First-principles data

At the ωB97M-V//ωB97X-D3(BJ) level, gaseous Rh(N2) (name: (dinitrogen)rhodium) shows a Rh 4d character of the orbital vacated on vertical ionization of 71 %, a Rh 5s character of the orbital vacated on vertical ionization of 23 % and a r_rms of the orbital vacated on vertical ionisation of 1.3 angstrom. At the ωB97M-V//ωB97X-D3(BJ) level, gaseous RhCp(CO)(OH2) (name: aqua(carbonyl)(cyclopentadienyl)rhodium) shows a Rh 4d character of the orbital vacated on vertical ionization of 48 %, a C 2p character of the orbital vacated on vertical ionization of 45 %, an O 2p character of the orbital vacated on vertical ionization of 5 % and a r_rms of the orbital vacated on vertical ionisation of 1.9 angstrom.